DFT results

crystal, symmetry, case, functional, remark, result
wurtzite GaN, P63mc, "Sb on Ga's site, net spin 0 μB at charge +2 and 1 μB at charge +1", HSE, "from an extrapolated curve; such barriers missed their lab check, and real ones can be far lower", "Eb,n (classical, CC diagram, q = +2 before capture) 0.00 eV; Marcus-theory energy barrier to electron capture, initial charge +2 0.00 eV; Marcus barrier for hole capture in charge state +1 1.28 eV"
reaction SiCl3N(CH3)2* → N(CH3)2* + SiCl3* on Si/Ti-terminated C54-TiSi2(131) (axes a < b < c), -, -, r2SCAN+rVV10//rev-vdW-DF2, "the same calculation in rev-vdW-DF2 missed its lab check; only an estimate, as no saddle converged; further bonds break past the saddle", "energy barrier for the surface reaction from the adsorbed initial state 1.09 eV; transition-state level on the energy profile, with the gas-phase reactant as zero -0.18 eV"